[hybrid DFT (HSE06)] tetragonal BiAgF₄ (space group P4/mmm): computed direct band gap = 3.91 eV, computed Eg^SOC = 3.27 eV, computed min. direct gap (incl. SOC) = 3.33 eV
[hybrid DFT (HSE06)] tetragonal AuRb₅PoO₂ (space group P4/mmm): computed direct band gap = 2.37 eV, computed Eg^SOC = 1.88 eV, computed min. direct gap (incl. SOC) = 2.01 eV
[hybrid DFT (HSE06)] monoclinic Ho₂PmK₃S₆ (space group C2/m) (remark: 4f levels left out): computed direct band gap = 3.60 eV
[r²SCAN+rVV10] tetragonal Rb₇O₂Cl₃ (space group I4/mmm): computed direct band gap = 0.78 eV